[ωB97M-V//ωB97X-D3(BJ)] the gas-phase dissociative ionization e⁻ + ScCl2(NEt2) → ScCl(NEt2) + Cl⁺ + 2 e⁻ (remark: not checked against measurements): thermochemical threshold energy at 0 K = 18.29 eV
[r2SCAN-D4//ωB97X-D3(BJ)] the gas-phase dissociative electron attachment e⁻ + PdF(acac) → Pd(acac)⁻ + F, acac: acetylacetonato (remark: not checked against measurements): thermochemical threshold energy at 0 K = 3.22 eV
[r2SCAN-D4//ωB97X-D3(BJ)] electron-attachment-induced dissociation of gaseous SbCl3(thf) into Cl and a loose complex of fragments with overall formula SbCl2(thf)⁻, thf: tetrahydrofuran (remark: not checked against measurements): thermochemical threshold energy at 0 K = 1.72 eV
[CCSD(T)//ωB97X-D3(BJ)] the gas-phase dissociative electron attachment e⁻ + Te(tBu)Cl → Te(tBu)⁻ + Cl (remark: not checked against measurements): thermochemical threshold energy at 0 K = 0.86 eV
[ωB97M-V//ωB97X-D3(BJ)] gas-phase dissociative ionization e⁻ + InCl2(hmds) → InCl2⁺ + hmds + 2 e⁻, hmds: bis(trimethylsilyl)amido (remark: not checked against measurements): thermochemical threshold energy at 0 K = 11.45 eV
[B2GP-PLYP-D3(BJ)//ωB97X-D3(BJ)] dissociative electron ionisation of isolated Sb(NCO)3 (products: Sb(NCO)2, NCO⁺, 2 e⁻) (remark: not checked against measurements): thermochemical threshold energy at 0 K = 15.21 eV
[ωB97M-V//ωB97X-D3(BJ)] the gas-phase dissociative ionization e⁻ + Hf(NMe2)3(OSiH3) → Hf(NMe2)2(OSiH3) + NMe2⁺ (rearranged) + 2 e⁻ (remark: not checked against measurements): thermochemical threshold energy at 0 K = 9.90 eV
[ωB97M-V//ωB97X-D3(BJ)] gas-phase dissociative ionization e⁻ + Hf(SiCl3)(NMe2)3 → Hf(NMe2)3 + SiCl3⁺ + 2 e⁻ (remark: not checked against measurements): thermochemical threshold energy at 0 K = 11.42 eV
[CCSD(T)//ωB97X-D3(BJ)] gas-phase dissociative ionization e⁻ + ZrCl2(OiPr) → ZrCl2 + OiPr⁺ (rearranged) + 2 e⁻ (remark: not checked against measurements): thermochemical threshold energy at 0 K = 11.19 eV
[ωB97M-V//ωB97X-D3(BJ)] gas-phase dissociative ionization e⁻ + BCl2(hmds) → BCl(hmds) + Cl⁺ + 2 e⁻, hmds: bis(trimethylsilyl)amido (remark: not checked against measurements): thermochemical threshold energy at 0 K = 18.04 eV
[B2GP-PLYP-D3(BJ)//ωB97X-D3(BJ)] the gas-phase dissociative electron attachment e⁻ + RuH(iPr-amd)(CO)2 → RuH(iPr-amd)(CO)⁻ + CO, iPr-amd: N,N'-diisopropylacetamidinato (remark: not checked against measurements): thermochemical threshold energy at 0 K = 0.91 eV
[ωB97M-V//ωB97X-D3(BJ)] gas-phase dissociative ionization e⁻ + ScCl2(NHtBu) → ScCl(NHtBu) + Cl⁺ + 2 e⁻ (remark: not checked against measurements): thermochemical threshold energy at 0 K = 18.32 eV
[B2GP-PLYP-D3(BJ)//ωB97X-D3(BJ)] gas-phase dissociative ionization e⁻ + NbCl5(NMe3) → NbCl5⁺ + NMe3 + 2 e⁻ (remark: not checked against measurements): thermochemical threshold energy at 0 K = 11.21 eV
[B2GP-PLYP-D3(BJ)//ωB97X-D3(BJ)] gas-phase ion-pair formation e⁻ + V(NtBu)H3 → V(NtBu)H2⁺ (rearranged) + H⁻ + e⁻ (remark: not checked against measurements; the double hybrid and the other functionals disagree; spin-contaminated): thermochemical threshold energy at 0 K = 8.72 eV
[r2SCAN-D4//ωB97X-D3(BJ)] gas-phase dissociative electron attachment e⁻ + MnCp(CO)2(N2) → MnCp(CO)(N2)⁻ + CO (remark: not checked against measurements; the double hybrid and the other functionals disagree): thermochemical threshold energy at 0 K = 0.89 eV
[ωB97M-V//ωB97X-D3(BJ)] gas-phase dissociative ionization e⁻ + Se(NEt2)(OH) → Se(NEt2) + OH⁺ + 2 e⁻ (remark: not checked against measurements): thermochemical threshold energy at 0 K = 15.53 eV